CsRbSn2O3 [R-3m], -1.6% biaxial strain in the (10-10) plane | HISS | cell volume per atom 24.0 Å^3/atom
Hf2Ti4C3N [No. 5] | GGA-PBEsol | aggregate compressional wave velocity VP 6.963 km s⁻¹ | transverse wave speed cT in a polycrystalline solid 4.235 km s⁻¹ | Debye temperature derived from elastic moduli 597.2 K
CaZn2GaSi (calcium zinc gallium silicide) [No. 119], same cell size and shape as CaZn2AlSi | r2SCAN+SOC | calculated E_gap 0.00 eV
Pd4Mo [R-3m], on the lattice of Ta4Mo | HSE | calculated E_gap 0.00 eV